Computed values

r2SCAN predicts that Ni4Pt4Cu (space group I4/mmm) has a μ_Ni of 0.94 μB, a μ_Pt of 0.35 μB and a μ_Cu of 0.09 μB.